DFT results

crystal, system, functional, remark, substitution energy E_sub [eV]
orthorhombic AgCNS, "Te_S, substitution level 1/8", TM, doubtful: it includes the strain energy of another functional's geometry, 0.81